DFT results

yttrium borate (space group Cmcm) by an optimally tuned hybrid (PBE-based) -> tuned short-range exact-exchange admixture 32.1 %, spread Ω of the Wannier function used in the optimal tuning 1.21 Å²
N$_8$Si$_6$Sr (space group Imm2) by an optimally tuned hybrid (PBE-based) -> tuned short-range exact-exchange admixture 26.9 %, spread Ω of the Wannier function used in the optimal tuning 1.50 Å²
zinc-blende magnesium selenide by an optimally tuned hybrid (PBE-based) -> tuned short-range exact-exchange admixture 43.5 %, spread Ω of the Wannier function used in the optimal tuning 2.16 Å²
Rb2W2O7 (space group P21/c) by an optimally tuned hybrid (PBE-based) -> tuned short-range exact-exchange admixture 23.2 %, spread Ω of the Wannier function used in the optimal tuning 1.19 Å²